Calculated properties

DD-PBE0 on HSE06 geometries gives a Co substitutional on Ti (CoTi) in anatase titanium dioxide (charge -1, spin 2, about Cs symmetry, nucleus: Co with 6 O at 1.88 to 2.09 Å, part of the defect and with the most spin) (remark: not checked against measurements) a ⁵⁹Co NQCC of 200 MHz.